First-principles data

Compound, Symmetry, Theory, Remark, Energy of mixing from AlBN2 and AlBP2 in the P3m1 structure [meV/atom]
AlBPN, #156, DFT (LDA), doubtful: it includes the strain energy of another functional's geometry, -187.3
Al₂B₂PN₃, #156, PET-OMat-S (machine-learned potential), doubtful: the cell and its end members may not have kept one structure, -8.921